DFT results

| Formula | Space group | System | Method | Remark | Result |
|---|---|---|---|---|---|
| amorphous InGaZnO4 with a low mass density of 5.53 g cm⁻³ | - | O atom (bonded to 1 In, 1 Ga and 1 Zn; 2.56 Å from the defect) at an O vacancy holding two H (charge +2; as one H on metal and a hydroxyl; the missing O was bonded to 1 In and 2 Ga; nearest metals Ga at 1.7 Å, In at 2.2 Å, Ga at 2.5 Å, Zn at 3.0 Å and Ga at 3.5 Å) | HSE06 on r2SCAN geometries | such values missed their lab check; a learned potential made the glass | ¹⁷O NMR quadrupolar coupling parameter C_Q 4.43 MHz |
| P-for-N substitution at the (10-10) 180° domain wall of wurtzite-structure AlN | - | zigzag IDB* wall, defect charge q = 0, A_wall = 93 Å² per defect | HSE06 on r2SCAN+rVV10 geometries | not checked against measurements | energy of attraction between the defect and the domain wall (negative if they repel) 0.030 eV; absolute energy difference between the two domains 0.000 eV |
| a-HfO2 with 6.7 F/nm² | - | reaction Hf* + CO(g) → Hf(CO)* at a top Hf atom (originally bonded to 5 F and 1 O), cell area 1.19 nm² | HSE06-D3(BJ)//r2SCAN+rVV10 | not checked against measurements; a state may be metastable; one patch of a glass that a learned potential made; the surface is metastable, as it has a lower form | reaction energy of the ligand uptake step -0.34 eV |
| gas-phase dissociative electron attachment e⁻ + AsCl2(OtBu) → AsCl2 + OtBu⁻ | - | - | PBE0-D3(BJ)//ωB97X-D3(BJ) | not checked against measurements | thermochemical onset at 0 K 1.32 eV |
| 3C-SiC | No. 216 | complex of the carbon vacancy and a hydrogen interstitial defect, charge-state-specific ground-state geometry | DD-r2SCAN | not checked against measurements | V_rel (q = +1, EF = VBM) 1.0 Å^3; relaxation volume ΔV_rel of the +1 charge state, Fermi energy at the conduction band edge 0.7 Å^3; (dE_f/dε_∥)_min over orientations, (001) biaxial strain, tension positive, q = +1, EF = E_VBM -116 meV/%; maximum dE_f/dε over defect orientations for biaxial tensile strain in the (001) plane, q = +1, EF at the VBM 173 meV/%; lowest slope of formation energy vs. tensile strain among defect orientations, uniaxial stress along [110], charge +1, Fermi level at the valence band maximum -62 meV/%; max ∂E_form/∂ε for [110] uniaxial stress, tension positive, maximum taken over orientations, charge state q = +1, εF = VBM 124 meV/% |
| wurtzite AlN with Zn on 4.17% of the cation sites and Sn on 4.17% of the cation sites | - | stress-free, one quasi-random Al44Zn2Sn2N48 cell, single domain | DFT-PBEsol | the same calculation in r2SCAN+rVV10 missed its lab check | piezoelectric strain coefficient d33 6.1 pm/V; piezoelectric strain coefficient d31 -2.6 pm/V; piezoelectric strain coefficient d15 -3.5 pm/V; d33,f (clamped film, along c) 4.50 pm/V |
| reaction Si2H6* → SiH3SiH2* + H* on Si-terminated CoSi2(111) precovered with 6.3 CH2CHCH2 per nm² | - | A = 1.12 nm² | RPBE//rev-vdW-DF2 | the surface itself rearranges; the layer rearranges into a higher form than its reference, and a lower one may exist; the search may have missed a lower arrangement of the layer; the barrier may be too low, as DFT didn't follow the whole path; a lower path may have been missed | reverse barrier height, Eb,rev, from products at infinite separation on the surface 1.06 eV |
| SiO2 with an amorphous structure | - | one Cl2 molecule, most stable site in a single supercell, center 3.34 Å from the nearest unperturbed host atom, shortest guest–host distance d(Cl–O) = 2.79 Å | r2SCAN on r2SCAN+rVV10 geometries | not checked against measurements; a learned potential made the glass | dissolution energy (referenced to the free gas, negative if favorable) -0.24 eV |
| monoclinic HfO2(010) sandwiched between TiN(001) electrodes with an excess of 3.7 O atoms/nm² | - | O atom (bonded to 1 Nb at 1.80 Å and 1 Ti at 1.97 Å with an angle of 122°; bonded to the added Nb; 1.9 Å into the monoclinic HfO2(010) from the electrode's outer plane) at Nb on Hf's site (2.9 Å into the monoclinic HfO2(010) from the electrode's outer plane) in a stack | PBEsol ΔSCF on r2SCAN geometries | atoms' shifts narrowly missed their lab check; one small model of the interface; the oxide's binding energies are probably too high | O 1s binding energy relative to the Fermi level, calibrated to one measured line 530.47 eV |
| clean α-Al2O3(0001) slab | - | C atom (bonded to 3 H and Si; C-Si 1.85 Å) of intact adsorbed SiMe2(NMe2)2, surface coverage 0.73 nm⁻² | HSE06 ΔSCF on r2SCAN+rVV10 geometries | not checked against measurements; at best metastable, as a reacted form is lower | C 1s binding energy shift relative to C bonded to 3 H and one Si in gas-phase SiMe2(NMe2)2 0.03 eV |
| Mo(110), with half a layer of O in threefold hollows (2×1) | - | F atom (in F4Mo; bonded to Mo, and to Mo of the surface) of reacted MoF6 (split into F4Mo (on Mo and O) and 2 × F (on Mo)), coverage 0.89 per nm² | RPBE ΔSCF on r2SCAN+rVV10 geometries | not checked against measurements; other products may be lower | ΔBE(F 1s) vs. F bonded to Mo in MoF6(g) (adsorbate-free surface work function Φ added) -3.91 eV |
| reaction N2H4* → 2 NH2* on Ir(111) precovered with 1.2 (MeCp) per nm² | - | A = 1.61 nm² | r2SCAN+rVV10//rev-vdW-DF2 | the same calculation in rev-vdW-DF2 missed its lab check on clean surfaces' barriers; any barrier to entering the layer is left out | energy of the activated complex relative to the reactant in the gas phase -1.29 eV |
| decomposition of adsorbed Al(N(CH3)2)Cl2 to surface-bound Al(N(CH3)2)Cl and one Cl adatom on the Al-terminated (100) surface of RuAl | - | - | harmonic transition-state theory on optB88-vdW//rev-vdW-DF2 | the same calculation in rev-vdW-DF2 missed its lab check on barriers | base-10 logarithm of the forward reaction rate constant in s⁻¹ at 200 °C 7.8; base-10 logarithm of the forward reaction rate constant in s⁻¹ at 300 °C 8.7; base-10 logarithm of the forward reaction rate constant in s⁻¹ at 400 °C 9.4; log10 of the backward rate constant in site⁻¹ s⁻¹ at 300 °C and unit coverages 12.0; log10 γ at 300 °C, γ = reaction probability per gas-surface collision 0.0 |
| gas-phase dissociative ionization e⁻ + YH(NHMe)2 → YH(NHMe) + NHMe⁺ (rearranged) + 2 e⁻ | - | - | B2GP-PLYP-D3(BJ)//ωB97X-D3(BJ) | not checked against measurements | thermochemical onset at 0 K 9.87 eV |
| gas-phase reaction SeMeF → SeMe + F | - | - | a collision-limit estimate on PBE0-D3(BJ) | not checked against measurements | log10(k∞,max/s⁻¹) at 200 °C -20.0; log10(k∞,max/s⁻¹) at 300 °C -13.7; log10(k∞,max/s⁻¹) at 400 °C -9.3 |
| gas-phase dissociative electron attachment e⁻ + iPr-fmd → (CH3)2CHNCNCH(CH3)2⁻ + H | - | parent molecule: the neutral radical of the N,N'-diisopropylformamidinato ligand | PBE0-D3(BJ)//ωB97X-D3(BJ) | not checked against measurements | thermochemical onset at 0 K 1.84 eV |
| Si(CF3)Cl + Cl channel of gas-phase Si(CF3)Cl2 dissociation | - | - | B2GP-PLYP-D3(BJ)//ωB97X-D3(BJ) | not checked against measurements | bond dissociation energy D_0 3.23 eV |
| overlayer of SiF on Si-terminated TaSi2(10-12) | - | A = 1.53 nm² | RPBE//rev-vdW-DF2 | not checked against measurements; the surface itself rearranges; at best metastable in rev-vdW-DF2 | integral formation energy per adsorbate at 12.4 nm⁻² coverage, vs. HF(g), SiH4(g) and H2(g) -0.69 eV |
| AlH(CH3)2F(a) → AlH(CH3)2(a) + F(a) on IrAl(110)-Al/Ir | - | - | r2SCAN+rVV10//rev-vdW-DF2 | this method puts whole depositions too far uphill; a bond is so stretched that an adsorbate may be little more than its pieces | reaction energy at infinite separation of the adsorbed species 1.25 eV |
| HfZrO4 | Cmmm | La on Zr's site | hybrid DFT (HSE06) | less sure for a partly filled d or f shell; a lower state may be missing; the host's gap may be too narrow; not checked against measurements | E(+1/−1) - E_VBM 0.40 eV; E_CBM - E(+1/−1) 4.92 eV |
| pristine Ru(0001) | - | reaction Ru(tmm)(CO)3 → Ru(tmm)(CO)2* + CO* (Ru(tmm)(CO)3 = tricarbonyl(trimethylenemethane)ruthenium) at a full inhibitor layer of bis(dimethylamino)dimethylsilane (bound by SiMe2(NMe2)2 → SiC6H17N2* + ½ H2; 1.9 per nm²), less one molecule per cell,, supercell area of 1.57 nm² | optB88-vdW//r2SCAN+rVV10 | not checked against measurements | adsorbed-product state energy with respect to the isolated reactants -2.75 eV |
| gas-phase dissociative electron attachment e⁻ + Zr(OiPr) → Zr + OiPr⁻ | - | - | B2GP-PLYP-D3(BJ)//ωB97X-D3(BJ) | not checked against measurements; spin-contaminated; an atom's spin-orbit lowering may be too small | thermochemical onset at 0 K 3.18 eV |
| tetragonal (P42/nmc) ZrO2 | - | clamped to the polar phase's (101) plane at -3% biaxial strain, in its own lowest orientation | DFT (LDA) | not checked against measurements | direction-averaged optical permittivity 5.60 |
| gas-phase electron-impact ion-pair formation C2Cl4 + e⁻ → CCl2⁺ + CCl2⁻ + e⁻ | - | parent molecule: tetrachloroethylene | CCSD(T)//ωB97X-D3(BJ) | not checked against measurements | thermochemical onset at 0 K 12.52 eV |